DFT results

Compound; Case; Method; Remark; Result
amorphous SiO2 with 4.1 OH per nm², carrying the product of O-H* + Mo(cht)(CO)3 → O-Mo(CO)3(cht·H)*; H2 adsorbed, A = 1.45 nm² per cell; transition-state theory on rev-vdW-DF2//r2SCAN+rVV10; "not checked against measurements; one patch of a glass that a learned potential made; the slab has a lower form"; "Arrhenius activation energy for molecular desorption (250 °C) 0.04 eV; log10 of the rate constant for non-dissociative desorption in s⁻¹ at 150 °C 12.8; log10 of the rate constant for non-dissociative desorption in s⁻¹ at 250 °C 12.9; log10 of the rate constant for non-dissociative desorption in s⁻¹ at 350 °C 13.0; log10 of the rate constant for non-dissociative desorption in s⁻¹ at 450 °C 13.0"
clean Pt(111); "MoCl5 adsorbed on a full inhibitor layer of ethanol (bound by EtOH → C2H5O* + ½ H2; 4.2 per nm²), less one molecule per cell,, A = 1.67 nm² per cell"; transition-state theory on optB88-vdW//r2SCAN+rVV10; "not checked against measurements; with estimated vibrations"; "Arrhenius activation energy for molecular desorption (400 °C) 1.38 eV; log10 of the rate constant for non-dissociative desorption in s⁻¹ at 250 °C 4.9; log10 of the rate constant for non-dissociative desorption in s⁻¹ at 400 °C 7.8; log10 of the rate constant for non-dissociative desorption in s⁻¹ at 550 °C 9.7"
amorphous Si3N4 with 4.3×10¹⁴ cm⁻² NH2 and 4.3×10¹⁴ cm⁻² NH; "methoxo(methyl)bis(methylcyclopentadienyl)hafnium adsorbed on a full inhibitor layer of acetic acid (bound by AcOH + NH2* → C2H3O2* + NH3; 4.3 per nm²), less one molecule per cell,, A = 1.16 nm² per cell"; transition-state theory on optB88-vdW//r2SCAN+rVV10; "not checked against measurements; one patch of a glass that a learned potential made; the slab has a lower form; with estimated vibrations"; "Arrhenius activation energy for molecular desorption (250 °C) 1.22 eV; log10 of the rate constant for non-dissociative desorption in s⁻¹ at 150 °C 4.1; log10 of the rate constant for non-dissociative desorption in s⁻¹ at 250 °C 7.0; log10 of the rate constant for non-dissociative desorption in s⁻¹ at 350 °C 8.8"
clean W(110); "bis(ethylcyclopentadienyl)ruthenium adsorbed on a full inhibitor layer of trimethoxy(propyl)silane (bound by Si(nPr)(OMe)3 → SiC5H13O2* + CH2O* + ½ H2; 2.0 per nm²), A = 1.48 nm² per cell"; transition-state theory on optB88-vdW//r2SCAN+rVV10; "not checked against measurements; with estimated vibrations"; "Arrhenius activation energy for molecular desorption (250 °C) 1.18 eV; log10 of the rate constant for non-dissociative desorption in s⁻¹ at 150 °C 4.1; log10 of the rate constant for non-dissociative desorption in s⁻¹ at 250 °C 6.8; log10 of the rate constant for non-dissociative desorption in s⁻¹ at 350 °C 8.7"
a-TiO2 with an OH site density of 4.1 sites/nm²; "HfCl4 adsorbed on a full inhibitor layer of pyridine (bound by pyridine + H* → C5H6N*; 1.4 per nm²), less one molecule per cell,, A = 1.46 nm² per cell"; transition-state theory on optB88-vdW//r2SCAN+rVV10; "not checked against measurements; one patch of a glass that a learned potential made; with estimated vibrations"; "Arrhenius activation energy for molecular desorption (250 °C) 2.29 eV; log10 of the rate constant for non-dissociative desorption in s⁻¹ at 150 °C -9.1; log10 of the rate constant for non-dissociative desorption in s⁻¹ at 250 °C -3.9; log10 of the rate constant for non-dissociative desorption in s⁻¹ at 350 °C -0.4"
bare Cu(111); "methoxo(methyl)bis(methylcyclopentadienyl)hafnium adsorbed on a full inhibitor layer of pyridine (bound by pyridine → C5H4N* + ½ H2; 4.7 per nm²), 1.48 nm² cell"; transition-state theory on r2SCAN+rVV10; "not checked against measurements; with estimated vibrations"; "Arrhenius activation energy for molecular desorption (250 °C) 0.60 eV; log10 of the pre-exponential for desorption of the adsorbed molecule without reaction, in s⁻¹, at 250 °C 18.8; log10 of the rate constant for non-dissociative desorption in s⁻¹ at 150 °C 11.6; log10 of the rate constant for non-dissociative desorption in s⁻¹ at 250 °C 13.0"
bare C54-TiSi2(001); "H2O adsorbed on a full inhibitor layer of (dimethylamino)trimethylsilane (bound by SiMe3(NMe2) → SiC3H9* + C2H6N*; 1.3 per nm²), 1.57 nm² cell"; transition-state theory on rev-vdW-DF2//r2SCAN+rVV10; "r2SCAN+rVV10 missed its lab check on layers' densities and losses; the slab has a lower form"; "Arrhenius activation energy for molecular desorption (250 °C) 0.56 eV; log10 of the rate constant for non-dissociative desorption in s⁻¹ at 150 °C 9.1; log10 of the rate constant for non-dissociative desorption in s⁻¹ at 250 °C 10.4; log10 of the rate constant for non-dissociative desorption in s⁻¹ at 350 °C 11.2; log10 of the rate constant for non-dissociative desorption in s⁻¹ at 450 °C 11.8"
clean Mo(110); "Mo(CO)6 adsorbed on a full inhibitor layer of butanethiol (bound by BuSH → C4H9S* + ½ H2; 5.9 per nm²), less one molecule per cell,, A = 1.54 nm² per cell"; transition-state theory on optB88-vdW//r2SCAN+rVV10; "not checked against measurements; with estimated vibrations"; "Arrhenius activation energy for molecular desorption (250 °C) 0.37 eV; log10 of the rate constant for non-dissociative desorption in s⁻¹ at 150 °C 11.9; log10 of the rate constant for non-dissociative desorption in s⁻¹ at 250 °C 12.8"
hydroxylated monoclinic ZrO2(-111), with 4.5 bridging OH per nm²; trimethoxy(propyl)silane adsorbed, 1.33 nm² cell; transition-state theory on rev-vdW-DF2//r2SCAN+rVV10; "not checked against measurements; includes a rearrangement of the surface"; "Arrhenius activation energy for molecular desorption (250 °C) 1.74 eV; log10 of the rate constant for non-dissociative desorption in s⁻¹ at 150 °C 2.9; log10 of the rate constant for non-dissociative desorption in s⁻¹ at 250 °C 6.8; log10 of the rate constant for non-dissociative desorption in s⁻¹ at 350 °C 9.5; log10 of the rate constant for non-dissociative desorption in s⁻¹ at 450 °C 11.4"
amorphous Al2O3 with 7.2 × 10¹⁴ F atoms/cm²; tricarbonyl(trimethylenemethane)ruthenium adsorbed, A = 1.11 nm² per cell; transition-state theory on r2SCAN+rVV10; "not checked against measurements; one patch of a glass that a learned potential made; the slab has a lower form"; "Arrhenius activation energy for molecular desorption (250 °C) 0.99 eV; log10 of the pre-exponential for desorption of the adsorbed molecule without reaction, in s⁻¹, at 250 °C 17.8; log10 of the rate constant for non-dissociative desorption in s⁻¹ at 150 °C 5.9; log10 of the rate constant for non-dissociative desorption in s⁻¹ at 250 °C 8.2; log10 of the rate constant for non-dissociative desorption in s⁻¹ at 350 °C 9.7; log10 of the rate constant for non-dissociative desorption in s⁻¹ at 450 °C 10.8"
a-HfO2 with an OH site density of 6.7 sites/nm²; "tetrakis(dimethylamido)hafnium adsorbed on a full inhibitor layer of methanesulfonic acid (bound by MeSO3H + OH* → CH3SO3* + H2O; 4.2 per nm²), less one molecule per cell,, A = 1.19 nm² per cell"; transition-state theory on r2SCAN+rVV10; "not checked against measurements; one patch of a glass that a learned potential made; the reference layer relaxed to a lower form; with estimated vibrations"; "Arrhenius activation energy for molecular desorption (250 °C) 0.79 eV; log10 of the pre-exponential for desorption of the adsorbed molecule without reaction, in s⁻¹, at 250 °C 19.1; log10 of the rate constant for non-dissociative desorption in s⁻¹ at 150 °C 9.7; log10 of the rate constant for non-dissociative desorption in s⁻¹ at 250 °C 11.5; log10 of the rate constant for non-dissociative desorption in s⁻¹ at 350 °C 12.7"
unpassivated, adsorbate-free p(2x2) Si0.5Ge0.5(100) with buckled surface dimers; Ge2H6 adsorbed, A = 1.22 nm² per cell; transition-state theory on r2SCAN+rVV10; "not checked against measurements; one random arrangement of the alloy"; "Arrhenius activation energy for molecular desorption (250 °C) 0.62 eV; log10 of the pre-exponential for desorption of the adsorbed molecule without reaction, in s⁻¹, at 250 °C 16.1; log10 of the rate constant for non-dissociative desorption in s⁻¹ at 150 °C 8.7; log10 of the rate constant for non-dissociative desorption in s⁻¹ at 250 °C 10.1; log10 of the rate constant for non-dissociative desorption in s⁻¹ at 350 °C 11.1; log10 of the rate constant for non-dissociative desorption in s⁻¹ at 450 °C 11.7"
clean Co(0001); Hf(NO3)4 adsorbed, A = 0.84 nm² per cell; transition-state theory on r2SCAN+rVV10; a lower, reacted state exists; "Arrhenius activation energy for molecular desorption (250 °C) 2.64 eV; log10 of the pre-exponential for desorption of the adsorbed molecule without reaction, in s⁻¹, at 250 °C 19.5; log10 of the rate constant for non-dissociative desorption in s⁻¹ at 150 °C -12.0; log10 of the rate constant for non-dissociative desorption in s⁻¹ at 250 °C -5.9; log10 of the rate constant for non-dissociative desorption in s⁻¹ at 350 °C -1.9; log10 of the rate constant for non-dissociative desorption in s⁻¹ at 450 °C 1.0"
clean TiN(100) surface; "RuO4 adsorbed on a full inhibitor layer of isopropanol (bound by iPrOH → C3H7O* + ½ H2; 5.0 per nm²), A = 1.78 nm² per cell"; transition-state theory on r2SCAN+rVV10; "not checked against measurements; with estimated vibrations"; "Arrhenius activation energy for molecular desorption (250 °C) 5.01 eV; log10 of the pre-exponential for desorption of the adsorbed molecule without reaction, in s⁻¹, at 250 °C 17.8; log10 of the rate constant for non-dissociative desorption in s⁻¹ at 150 °C -42.0; log10 of the rate constant for non-dissociative desorption in s⁻¹ at 250 °C -30.5; log10 of the rate constant for non-dissociative desorption in s⁻¹ at 350 °C -22.8"
clean Ru(0001); "tricarbonyl(trimethylenemethane)ruthenium adsorbed on a full inhibitor layer of (dimethylamino)trimethylsilane (bound by SiMe3(NMe2) → SiC5H14N* + ½ H2; 1.9 per nm²), less one molecule per cell,, A = 1.57 nm² per cell"; transition-state theory on rev-vdW-DF2//r2SCAN+rVV10; "not checked against measurements; with estimated vibrations"; "Arrhenius activation energy for molecular desorption (250 °C) 3.35 eV; log10 of the rate constant for non-dissociative desorption in s⁻¹ at 150 °C -21.8; log10 of the rate constant for non-dissociative desorption in s⁻¹ at 250 °C -14.1; log10 of the rate constant for non-dissociative desorption in s⁻¹ at 350 °C -8.9"
amorphous WO3 surface bearing 4.1 OH groups per square nanometer, a model of the native oxide on W metal; 3-hexyne adsorbed, A = 1.46 nm² per cell; transition-state theory on ωB97M-V//r2SCAN+rVV10; "not checked against measurements; one patch of a glass that a learned potential made"; "Arrhenius activation energy for molecular desorption (250 °C) 0.78 eV; log10 of the rate constant for non-dissociative desorption in s⁻¹ at 150 °C 7.6; log10 of the rate constant for non-dissociative desorption in s⁻¹ at 250 °C 9.4; log10 of the rate constant for non-dissociative desorption in s⁻¹ at 350 °C 10.6; log10 of the rate constant for non-dissociative desorption in s⁻¹ at 450 °C 11.4"
amorphous Ta2O5 with 4.7 OH per nm²; bis(cyclopentadienyl)ruthenium adsorbed, 1.27 nm² cell; transition-state theory on r2SCAN+rVV10; "not checked against measurements; one patch of a glass that a learned potential made; the slab has a lower form"; "Arrhenius activation energy for molecular desorption (250 °C) 1.03 eV; log10 of the pre-exponential for desorption of the adsorbed molecule without reaction, in s⁻¹, at 250 °C 16.7; log10 of the rate constant for non-dissociative desorption in s⁻¹ at 150 °C 4.4; log10 of the rate constant for non-dissociative desorption in s⁻¹ at 250 °C 6.8; log10 of the rate constant for non-dissociative desorption in s⁻¹ at 350 °C 8.3; log10 of the rate constant for non-dissociative desorption in s⁻¹ at 450 °C 9.5"